- Si (Fd-3m), ordered alloy with Sn substituting for 1 of 8 Si atoms, charge-neutral Si7Sn cell with P-43m symmetry, under [111] uniaxial tensile stress, remaining stresses zero: HSE06 on r2SCAN geometries (remark: on a coarse k-mesh that may miss the band edges) E_LUMO − E_HOMO at the r²SCAN σ_max (0 in case of carrier doping by the impurity) 0.00 eV